Within optB86b-vdW on r2SCAN geometries, K on Ru's site in RuTi in Pm-3m (remark: not checked against measurements) is found to have a solution energy of K relative to bulk K and bulk Ru of 7.18 eV.
Within ωB97M-V/SMD//B3LYP-D4, the aqueous cleavage of the Si-O bond of Si(OSiH3)2(OH)-OH (a cluster model of SiO2) by F⁻ with NH4⁺ (3 further explicit waters, etchant at 1 mol/L, its parts already together, associative path) (remark: this method missed its lab check) is found to have a free energy of the pre-reaction complex with respect to the isolated reactants at 25 °C of 10.8 kJ/mol, a G(TS1) − G(separated reactants) for Si–F formation at 25 °C of 35.8 kJ/mol, a Gibbs free energy of the first intermediate (adduct) relative to the separated reactants at 25 °C of 21.2 kJ/mol, a free energy at 25 °C of the second activated complex (2 hydrogen transfers) relative to the sum of the individual reactant free energies of 61.0 kJ/mol, a free energy of intermediate 2 (an adduct) with respect to the isolated reactants at 25 °C of 52.0 kJ/mol and a ΔG(INT3, adduct) vs. separated reactants at 25 °C of 55.0 kJ/mol.
An O atom (neighbours Ga at 1.91 Å (which has 4 O), Zn at 1.97 Å (4 O), Zn at 2.03 Å (4 O), Zn at 2.03 Å (4 O)) in amorphous Ga-Zn-O with Ga:Zn = 1:5 (defect-free, quenched sample 1, 1 eV broadening, energy scale calibrated to ZnO's measured peak) was studied in r2SCAN with a full core hole (remark: such values missed their lab check; a learned potential made the glass), where its O K-edge absorption onset at a cross section of 0.25 Mb equals 532.65 eV, its E_centroid (O K-edge XAS, 528–548 eV) equals 538.37 eV, its location of the 1st of 3 maxima in the O K-edge absorption cross-section equals 535.9 eV, its O K-edge absorption peak energy (2nd of 3 peaks) equals 537.6 eV and its O K-edge XANES peak position (peak 3 of 3) equals 543.9 eV.
the reaction Mo((CH3)3CN)2(CH3NCH2)(N(CH3)2)* → Mo((CH3)3CN)2(N(CH3)2)* + CH3NCH2* on Mo/Si-terminated tetragonal MoSi2(110) was studied in harmonic transition-state theory on RPBE//rev-vdW-DF2 (remark: the barrier may be too low, as DFT didn't follow the whole path), where its log10(k_1/s⁻¹), forward step, T = 200 °C equals 11.9, its log10(k_1/s⁻¹), forward step, T = 300 °C equals 12.1, its log10(k_1/s⁻¹), forward step, T = 400 °C equals 12.3 and its 300 °C reverse rate constant per site at unit coverages, log10(k/s⁻¹) equals -2.4.
Within PBEsol on HSE06 geometries, the Y-B pair (YHf–BSi) in zircon-type hafnium silicate (charge -1, spin 1/2, about Cs symmetry, nucleus: Hf with 8 O at 2.10 to 2.26 Å, 4.19 Å from the atom with the most spin) (remark: the isotropic part lacks core polarization) is found to have an isotropic hyperfine coupling constant of ¹⁷⁷Hf of 21.0 MHz and a ¹⁷⁷Hf anisotropic hyperfine parameter b (A∥ = a + 2b) of 4.82 MHz.
the first intermediate in the aqueous cleavage of the Si-O bond of SiF3-OGa(OH)2(H2O) (a cluster model of a silicate of Ga) by water (helped by H3PO4) (3 further explicit waters, etchant at 1 mol/L, associative path; at this point: adduct) was studied in ωB97M-V/SMD//B3LYP-D4, where its Wiberg bond order (WBO) of the silicon–oxygen bond to the leaving group equals 0.77, its q_IAO(central Si) equals 2.01 e and its intrinsic atomic orbital (IAO) charge of the departing oxygen equals -1.00 e.
Within r²SCAN, C on Al's site next to La on Al's site in alpha-Al2O3 in R-3c (charge -2, C1 symmetry, local vibrational mode: the highest of 2) (remark: its lab check passed, but had no case like this) is found to have a harmonic vibrational frequency shift on substituting ¹³C for the defect's ¹²C of -21.3 cm-1 and a harmonic isotopic shift on replacing ¹⁶O with ¹⁸O at a site 1.41 Å from the defect's C of -18.6 cm-1.
Within HSE, Ru in an interstitial position (Ru_{i}) in 4H-silicon carbide (4H polytype, charge +1, spin 1/2, about Cs symmetry, nucleus: Si with 4 C at 1.78 to 2.01 Å and 1 Ru at 2.17 Å, 2.17 Å from the atom with the most spin, mean of 2 alike) (remark: the isotropic part lacks core polarization) is found to have an isotropic HFCC of ²⁹Si of -0.87 MHz and a ²⁹Si anisotropic HFCC A_aniso (A∥ = A_iso + 2A_aniso) of -6.44 MHz.
Within r2SCAN+rVV10, the reaction Si-N + CH3OH → Si-OCH3 + H-N of one molecule with one Si-N bond in amorphous-phase Si2N2O (at one 1.73 Å bond picked for a low transition state, with the attacked Si bonded to 1 O and 3 N, and the leaving N to 3 Si at angles of 93° and 156° to the bond, with the molecule beside it, before it reacts) (remark: a learned potential made the glass; other bonds change too) is found to have a Si(attacked)–N(leaving) distance of 1.73 Å, a Si–O_mol distance at the attacked Si of 4.91 Å, a distance between the O of the molecule and the transferred H of 1.00 Å and a distance between the leaving-group nitrogen and the transferring hydrogen of 5.42 Å.
gaseous RhCp(py) (name: (cyclopentadienyl)(pyridine)rhodium) was studied in binary-encounter-Bethe (BEB) theory on G0W0 levels//ωB97X-D3(BJ) (remark: not checked against measurements), where its σ_ion (total, electron impact, 8 eV) equals 0.164 Å², its σ_ion (total, electron impact, 10 eV) equals 1.35 Å², its σ_ion (total, electron impact, 12 eV) equals 3.44 Å², its σ_ion (total, electron impact, 15 eV) equals 7.21 Å², its σ_ion (total, electron impact, 20 eV) equals 14.1 Å² and its σ_ion (total, electron impact, 30 eV) equals 23.9 Å².
An In atom (bonded to 5 O at 2.06 to 2.20 Å) in amorphous In-Ga-Zn-O (In:Ga:Zn = 1:4:1) (defect-free, quenched sample 3) was studied in LAK on r2SCAN geometries (remark: such values missed their lab check, which had only other elements; a learned potential made the glass), where its nuclear quadrupole interaction constant C_Q(¹¹⁵In) equals 289 MHz.
Within transition-state theory on r2SCAN+rVV10, the reaction W-O + HCl → W-Cl + H-O of one molecule with one W-O bond in amorphous-phase WO3 (at one 1.69 Å bond picked as typical, with the attacked W bonded to 5 O, and the leaving O to 1 W) (remark: not checked against measurements; a learned potential made the glass; its cells are open ones, with large voids; may be several orders of magnitude too high; the search is unsure in glasses with a metal; the attacked bond doesn't fully break; no tunnelling or back reaction) is found to have a log10(k/s⁻¹) at 25 °C, with the molecule already next to the bond of 4.9 and a decadic logarithm of the rate in s⁻¹, normalised per bond, with the dissolved molecules in equilibrium with 1 bar of gas at 25 °C of -3.4.
Within RPBE on r2SCAN geometries, the recoil ejection of O from the surface of amorphous HfO2 bearing F, in a rearranged configuration (kick along the outward normal to the O atom, which has 2 O-Hf bonds to the surface and lies 2.49 Å below the highest atom, 1.19 nm² cell at 0 K) (remark: not checked against measurements; a learned potential made the glass) is found to have an energy required to fully detach neutral O without re-optimisation of any atomic positions of 9.55 eV.
Within harmonic transition-state theory on r2SCAN+rVV10//rev-vdW-DF2, the reaction H2* → 2 H* on Ru(0001) precovered with 0.6 cymene per nm² (1.59 nm² cell, cymene: p-cymene) (remark: the same calculation in rev-vdW-DF2 missed its lab check on clean surfaces' barriers; any barrier to entering the layer is left out) is found to have a base-10 logarithm of the reaction probability per incident gas molecule at 300 °C, if not blocked by the layer of 0.0.
Within r2SCAN+rVV10, cubic rocksalt (B1) ZnO doped with aluminum on 12.5% of the cation sites, charge-balanced by vacancies on 6.25% of the cation sites (stress-free, one quasi-random Zn39Al6O48 cell) is found to have an effective coordination of Zn atoms of 5.7, an average length of bonds to Zn of 2.110 Å, an effective coordination of Al atoms of 5.8, an average length of bonds to Al of 1.931 Å, an effective coordination of O atoms of 5.3 and an average length of bonds to O of 2.075 Å.
An O atom (bonded to 3 Ga; 3.04 Å from the defect) at interstitial H (charge -1; as H on metal; nearest metals Ga at 1.5 Å, Ga at 2.7 Å, Ga at 2.8 Å, Ga at 3.2 Å and Zn at 3.4 Å) in amorphous Ga-Zn-O with Ga:Zn = 5:1 was studied in r²SCAN (remark: not checked against measurements; a learned potential made the glass; usually not the lowest form at this charge; without the cell's charged background, about 0.2 eV higher per unit of positive charge; with the core hole its sign may differ), where its initial-state O 1s core-level binding energy shift relative to the O average in the defect-free film equals 0.45 eV and its change in the atom's initial-state O 1s binding energy on introducing the defect equals -0.20 eV.